Calculations on Ni₆CdZnB₄ in C2/m with DFT (r2SCAN) yield a net magnetic moment μ of 0.00 μB per atom.
Calculations on a Ta₃Pd₅Te₂(001) slab in Amm2 with RPBE yield a RPBE-calculated hydrogen adsorption energy ΔE_H* of -0.62 eV.
Calculations on a lithium-for-magnesium substitution (Li_Mg) in CsLaMgTe₃ in Cmcm with the study of a defect (r2SCAN, against HSE06's band edges, with one trapped carrier's self-interaction removed) yield a ΔEf of the defect at midgap under optimal growth conditions for its formation of 0.07 eV and an acceptor-related emission peak energy of 1.39 eV.
Calculations on a MnFe₂Sn₃(110) slab in Cmmm with DFT (r2SCAN) yield a surface energy of 1.00 J/m².
With DFT (r2SCAN), we obtain for In₆Al₂₉P₃₆H₃ in P3m1 an atomic volume of 20.9 Å³/atom.
With r2SCAN+U, we obtain for Ba₇CoV₆O₂₁Cl₄ in Cmcm a ρ of 4.56 g/cm3 and a decomposition energy ΔEd (compound minus competing phases) of -9 meV/atom.
With DFT (r2SCAN), we obtain for Ca₂CuRuO₆ in P2₁/c a ΔHf of -1.90 eV per atom.
Calculations on Zr₅Ge₃ in I4/mcm with DFT (r2SCAN) yield a bulk modulus B0 of 128 GPa.
With the study of adsorption in HSE06+D4 (starting from r2SCAN's structures), we obtain for a ScVC₂(101̄4) slab in R3̄m an O adsorption energy (HSE06+D4) of -0.70 eV.
With r2SCAN+rVV10, we obtain for Sn(SO₄)F₂ in P2₁/c a vertical energy gap from the conduction band edge to the next band up of 1.23 eV, a smallest separation ΔE_min to the next band for near-edge hole states of 0.00 eV, an effective hole mass mh* along the direction of smallest mass of 5.44 m0, a maximum eigenvalue of the hole effective-mass tensor of 18.48 m0, a splitting between the spin-up and spin-down valence band maxima of 0.00 eV and a vertical energy spacing from the valence band edge to the next band below of 0.10 eV.
Calculations on NbNCl₂ in C2/m with hybrid DFT (HSE06) yield a calculated band-gap energy of 2.70 eV.
With hybrid DFT (HSE06), we obtain for LiMg4RhF12 in I41md a calculated band-gap energy of 4.52 eV.